Calculated properties

- the aqueous conversion of [SnF(OH)3(H2O)2] (octahedral, singlet) to [SnF(OH)3(H2O)] (trigonal bipyramidal, singlet), balanced by liquid water: PBE0-D3(BJ)/SMD//B3LYP-D4 with no outer waters (remark: not checked against measurements) standard Gibbs energy change at 25 °C 8.3 kJ/mol
- pristine monoclinic HfO$_2$($\bar{1}$11), Ti atom (bonded to 4 Cl, and to O of the surface) of intact adsorbed TiCl4, at a coverage of 0.76/nm²: HSE06 ΔSCF on r²SCAN+rVV10 geometries (remark: not checked against measurements; less sure, as electrons probably drifted into a level that the hole pulls down; less sure for a transition metal in a compound) core-level Ti 2p3/2 binding-energy shift (relative to Ti bonded to 4 Cl in gaseous TiCl4) -1.37 eV
- Hf1 O4 Zr1 in Pc, defect pair of an O-site vacancy and a F-on-O substitution (V$_\text{O}$–F$_\text{O}$), polar orthorhombic phase, Hf and Zr in alternate (001) planes, charge 0, spin 1/2, on the O site with 2 Hf and 1 Zr at a mean 2.11 Å and the O site with 2 Hf and 2 Zr at a mean 2.19 Å, about C1 symmetry, nucleus: Zr with 7 O at 2.03 to 2.30 Å, 3.56 Å from the atom with the most spin: PBEsol on HSE06 geometries (remark: hardly checked against measurements for such a metal; the orbital term is left out, and may be large; the isotropic part lacks core polarization) axial ⁹¹Zr hyperfine coupling b (A∥ = a + 2b) -0.56 MHz
- Ag in Fm-3m, Mn on Ag's site: GGA-PBEsol (remark: this method missed its lab check) relaxation volume -1.6 Å³, slope of the formation energy with tensile biaxial strain in the (111) plane 13 meV/%, slope of the formation energy with tensile strain under uniaxial stress along [100] 2 meV/%
- CNC(CH2)NC* → CH2CNC* + CN* on Ru(0001) precovered with 9.8 O atoms/nm², A = 1.02 nm²: harmonic transition-state theory on RPBE//rev-vdW-DF2 log10 of the forward rate constant in s⁻¹ (200 °C) -6.3, log10 of the forward rate constant in s⁻¹ (300 °C) -2.9, log10 of the forward rate constant in s⁻¹ (400 °C) -0.5, log10 of the backward rate constant in s⁻¹ (300 °C, per site at unit coverages) 13.1
- Hf1 Rh1 Si1 in Pnma, r²SCAN geometry, b < a < c setting: r2SCAN meta-GGA ballistic conductance per area (across the (111) plane) 0.458 ×10¹⁵ S/m²
- initially bare Cu(100), after adsorbing 3.9 O per nm², reaction H2O(g) → O(surface) + H2(g), 1.01 nm² cell: r²SCAN+rVV10 (remark: this method missed its lab check) mean reaction energy (from zero up to this coverage) 0.16 eV
- dissociation of SiI$_3$OC(CH$_3$)(CHC(CH$_3$)(O))* into SiI$_2$OC(CH$_3$)(CHC(CH$_3$)(O))* and I* on Si-terminated IrSi(011) (lattice parameters b < a < c): rev-vdW-DF2 (remark: this method missed its lab check; a lower, chelated state may have been missed; the barrier may be too low, as DFT didn't follow the whole path) activation barrier from the adsorbed reactant 0.35 eV